Simulation summary

Crystal; Symmetry; System; Functional; Computed width of the largest electronic gap close to E_F [eV]; Computed E_gap (HOMO-LUMO) [eV]; measured
Zn2InAl3O8; #8; neutral missing aluminum atom (V(Al)) (site 2 of 3), periodic cell with 28 atoms; PBE; 2.233; 0.000; -
β-NaFeO2-type MgSiN2; -; -; RPBE; 4.307; 4.307; band gap 5.6 eV (X-ray emission and absorption)
Cd2Hg2S3Se; #160; -; mBJ; 1.073; 1.073; -
GeSi2N4; #6; sulfur replacing nitrogen (S(N)) (site 4 of 8), 1 in every 16 substituted; PBE; 2.372; 0.000; -